Compound & Symmetry & System & Method & Remark & Total magnetization of the cell [μB] & Largest single-site spin moment (m_max) [μB] \\
\hline
SrCaMnO4 & I4mm & neutral Sr vacancy, 28-atom cell & PBEsol & doubtful & 0.372 & 2.050 \\
BaTiO3 & C2221 & Mo substituting for Ti (site 1 of 2), 1 in 6 & LDA+U & doubtful & 0.500 & 0.298 \\
CuBaP2O7 & P-1 & Ba-site Lu (Lu_Ba), sublattice concentration 1/4 & HLE16 & - & 2.992 & 0.504 \\
double perovskite RuGdSr2O6 & - & neutral vacant Ru site (Vac_Ru), 40 atoms/cell & PBEsol & not the ground state & 32 & 6.738 \\
spinel Mg2GeO4 & - & Ge-site B (B_Ge), sublattice concentration 1/8 & LDA & - & 1 & 0.125 \\
AuRbCsP & P2_1/m & neutral H interstitial (H_i), 32 atoms/cell & HSE06 & doubtful & 0.500 & 0.023 \\
LaGe2TaO8 & I-4 & La-site Sr (Sr_La), sublattice concentration 1/4 & vdW-DF2 & doubtful & 0.402 & 0.016 \\
CdNiF6 & R-3 & Cd-site Ag (Ag_Cd), sublattice concentration 1/4 & vdW-DF2 & - & 1.001 & 0.526 \\
BiSeO & I4/mmm & O-site N (N_O), sublattice concentration 1/10 & PBEsol & doubtful & 0.496 & 0.042 \\
MnKF3 & Pnma & F-site O (O_F) (3-fold site), 8.33% O-doped & r2SCAN & not the ground state & 19 & 4.359 \\
Ba2SiS4 & Ama2 & neutral vacant Ba site (Vac_Ba) (11-fold site), 28 atoms/cell & r2SCAN & - & 2 & 0.385 \\
wurtzite-derived Mg2PN3 & - & Mg-site Sb (Sb_Mg), 12.5% Sb-doped & r2SCAN & - & 1 & 0.180 \\
chalcopyrite ZnSiP2 & I-42d & Zn-site Pb (Pb_Zn), sublattice concentration 1/8 & r2SCAN & doubtful & 0.221 & 0.025 \\
U3BaK4O12 & Im-3m & O-site F (F_O) (next to 2 U), sublattice concentration 1/24 & EV93 & - & 1 & 0.295 \\
VZnLa2O6 & R-3 & Zn-site Cu (Cu_Zn), sublattice concentration 1/4 & r2SCAN & - & 3 & 0.742 \\
CrTe2I & C2/m & neutral I on the Te site (I_Te) (next to 1 Cr and 2 Te), 24 atoms/cell & r2SCAN+D3(BJ) & doubtful: the moment doesn't fit the electron count, so bands are partly filled on this k-mesh & 16.26 & 3.289 \\